| crystal | symmetry | case | functional | atomic volume [Å³ per atom] |
|---|---|---|---|---|
| Be2SnPbSb4 | I-4 | - | SCAN | 28.4 |
| CsCuSe | P21/m | - | LDA | 33.6 |
| InGa2BAsP3 | Cm | - | HSE06 | 19.8 |
| MgCdZn2S4 | P-42m | -1% biaxial strain in the (001) plane | PBEsol | 21.1 |